Simulation summary

- InMgCa (space group Pnma), (001) surface plane, 8.7 Å thin film: PET-OMat-S (machine-learned potential) specific surface energy 0.70 J/m2